crystal, space group, system, theory, calculated electronic band gap [eV]
La2Rh (11-20), R-3m, 10.6 Å thick layer, optPBE-vdW, 0.00